At the DFT-r2SCAN level, Ga substituting for Cd in Y2CdGe2 (P4/mbm) (1 in 6) shows a ΔE_sub of 0.17 eV.

At the DFT-PBEsol level, Pt-site Al in Y₂PtAg (P4/mmm) (1 in 8) shows a ΔE_sub of 1.45 eV.

At the DFT-HSE06 level, Mg-site Al in MgV₂O₄ (Imma) (1 in 4) (remark: doubtful: it includes the strain energy of another functional's geometry) shows a ΔE_sub of -0.32 eV.

At the DFT-HSE06 level, Ag substituting for Au (site 1 of 2) in AuIn2 (P31m) (1 in 9) (remark: doubtful: it includes the strain energy of another functional's geometry) shows a ΔE_sub of 0.61 eV.

At the vdW-DF level, Cu-site Pt in AgCuIn₄ (Fmmm) (1 in 4) (remark: doubtful: it includes the strain energy of another functional's geometry) shows a ΔE_sub of -1.31 eV.

At the DFT-PBEsol level, Mn substituting for Co (next to 5 Si and 3 V) in VCo2Si3 (R3m) (1 in 8) shows a ΔE_sub of 1.29 eV.

At the DFT-r2SCAN level, Sn substituting for Zn (site 1 of 5) in CuZn15 (P-6m2) (1 in 45) (remark: doubtful) shows a ΔE_sub of 1.49 eV.

At the DFT-r2SCAN level, Te-site Bi (next to 2 V and 1 Zr) in a sheet of ZrV₂Te₆ (1 in 18) shows a ΔE_sub of 1.18 eV.

At the DFT-r2SCAN level, Te substituting for S in chalcopyrite CuGaS2 (I-42d) (1 in 16) shows a ΔE_sub of 1.28 eV.

At the DFT-r2SCAN level, Zr substituting for Hf in Hf2Mn3Ga (R-3m) (1 in 8) shows a ΔE_sub of 0.08 eV.

According to BEEF-vdW, Ag-site K in AgHg₂BSe₄ (I4̄) (1 in 4) (remark: doubtful: it includes the strain energy of another functional's geometry) has a ΔE_sub of -0.93 eV.

According to DFT-r2SCAN, Ni-site Mn in ScNi₄Ga (F4̄3m) (1 in 16) has a ΔE_sub of 0.16 eV.

At the vdW-DF2 level, Te-site S in AgAl₃As₂Te₂ (P4̄m2) (1 in 8) (remark: doubtful: it includes the strain energy of another functional's geometry) shows a ΔE_sub of -1.10 eV.

According to DFT-PBEsol, Te-site Sb in a sheet of Hf₂S₃Te (1 in 6) has a ΔE_sub of 1.41 eV.

According to DFT-r2SCAN, Sn-site Fe in ilmenite-type CaSnO₃ (1 in 8) has a ΔE_sub of 2.24 eV.

At the DFT-r2SCAN level, Zn substituting for Ga in Sc2GaAlN4 (Pm) (1 in 4) shows a ΔE_sub of 2.54 eV.

According to DFT-r2SCAN, Mn-site Bi in kutnohorite CaMnC₂O₆ (1 in 4) has a ΔE_sub of 4.72 eV.

According to PET-OMAD-S (machine-learned potential), Cu-site Mo in Cu₃AsS₄ (P4̄3m) (1 in 12) has a ΔE_sub of 0.00 eV.

According to SCAN+rVV10, Au substituting for In in wurtzite InAs (P63mc) (1 in 18) (remark: doubtful: it includes the strain energy of another functional's geometry) has a ΔE_sub of 1.61 eV.

According to DFT-HSE06, H substituting for O (site 7 of 9) in SrSiO3 (P-1) (1 in 18) (remark: doubtful: it includes the strain energy of another functional's geometry) has a ΔE_sub of 7.25 eV.

According to DFT-HSE06, Mg-site Li in MgAs₂ (I4₁22) (1 in 16) (remark: doubtful: it includes the strain energy of another functional's geometry) has a ΔE_sub of 1.29 eV.

At the AM05 level, Fe substituting for Ni (8-fold site) in Ni5Si3 (P63/mcm) (1 in 20) (remark: doubtful: it includes the strain energy of another functional's geometry) shows a ΔE_sub of 0.07 eV.

At the DFT-r2SCAN level, Ge-site Ag in MnCo₂Ge (Fm3̄m) (1 in 8) shows a ΔE_sub of 3.00 eV.

At the DFT (LDA) level, Sn substituting for As (site 2 of 2) in In3N2As (P3m1) (1 in 6) (remark: doubtful: it includes the strain energy of another functional's geometry) shows a ΔE_sub of 0.93 eV.